Calculated properties

r2SCAN+rVV10 gives amorphous Si27Al21Te52 oxide (remark: a learned potential made the glass) an isochoric specific heat capacity from harmonic phonons at 500 K of 0.561 kJ/(kg K) and an isochoric specific heat capacity from harmonic phonons at 600 K of 0.586 kJ/(kg K).